DFT results

| Crystal | Symmetry | Case | Method | Result | experiment |
|---|---|---|---|---|---|
| LaAgZnAs$_{2}$ | No. 156 | - | PBEsol | a 4.290 Å; c 6.901 Å; density ρ 6.975 g/cc; average nearest-neighbor distance ⟨d$_{NN}$⟩ 2.667 Å; separation of the closest pair of atoms 2.573 Å | - |
| NiSi | - | (001) film, about 8 Å thick | PBE | a 3.391 Å; unit-cell parameter b 5.143 Å; average nearest-neighbor distance ⟨d$_{NN}$⟩ 2.281 Å; thickness between the outermost atoms 7.012 Å | - |
| Ni (nickel) | No. 139 | Zn substitutional, 6.25% Zn-doped, under +1.5% (001) epitaxial strain | PBE | a 2.525 Å; c 3.485 Å; average nearest-neighbor distance at the 12-coordinate dopant site 2.527 Å; change in average atomic volume 0.923 % | - |
| Mg$_{6}$AlSn | No. 187 | Cd-for-Mg substitution (site 2 of 2), 1 out of 18 | PBE | a 6.248 Å; c 5.147 Å; average nearest-neighbor distance at the 12-coordinate dopant site 3.142 Å; change in average atomic volume 0.093 % | - |
| Mg$_{2}$SnZn$_{3}$S$_{3}$Se$_{3}$ | No. 157 | - | PBE | a 6.963 Å; c 7.066 Å; density ρ 3.898 g/cc; average nearest-neighbor distance ⟨d$_{NN}$⟩ 2.477 Å; separation of the closest pair of atoms 2.374 Å | - |
| w-boron nitride | No. 186 | P-for-N substitution, 1 out of 24 | PBEsol | a 2.573 Å; c 4.259 Å; average nearest-neighbor distance at the 4-coordinate dopant site 1.788 Å; change in average atomic volume 3.735 % | - |
| SiO2 | P-1 | - | PBE | a 5.050 Å; unit-cell parameter b 7.503 Å; c 7.541 Å | - |
| CrO$_{2}$ (chromium(IV) oxide) | - | film, in (001) orientation,, film thickness ~7 Å | PBEsol | a 6.218 Å; unit-cell parameter b 6.218 Å; average nearest-neighbor distance ⟨d$_{NN}$⟩ 1.776 Å; thickness between the outermost atoms 6.238 Å | - |
| Ag$_{2}$In$_{5}$ | - | film, in (001) orientation,, film thickness ~7 Å, {210}-oriented with respect to the parent cubic axes | PBEsol | a 4.346 Å; unit-cell parameter b 10.07 Å; average nearest-neighbor distance ⟨d$_{NN}$⟩ 2.923 Å; thickness between the outermost atoms 6.376 Å | - |
| Pb$_{2}$Bi$_{2}$Te$_{5}$ | No. 8 | - | PBEsol | a 14.05 Å; unit-cell parameter b 6.325 Å; c 9.927 Å; density ρ 7.787 g/cc; average nearest-neighbor distance ⟨d$_{NN}$⟩ 3.063 Å; lattice parameter β (conventional cell) 134.7 ° | Pb2Bi2Te5 (Pb2Bi2Se5 type, P-3m1): density 8.1 g/cm³ (film, from lattice parameters, electron diffraction) |
| Cu$_{3}$Co$_{3}$S$_{4}$Se$_{2}$ | No. 156 | Zn-for-Co substitution (site 2 of 3), 1 out of 9 | PBE | a 3.710 Å; c 17.37 Å; average nearest-neighbor distance at the 3-coordinate dopant site 2.383 Å; change in average atomic volume 2.152 % | - |
| TiSn$_{3}$O$_{8}$ | No. 21 | Sb-for-Sn substitution (site 2 of 2), 11.1% Sb-doped | PBE | a 5.623 Å; unit-cell parameter b 10.42 Å; c 5.629 Å; average nearest-neighbor distance at the 6-coordinate dopant site 2.074 Å; change in average atomic volume 0.942 % | - |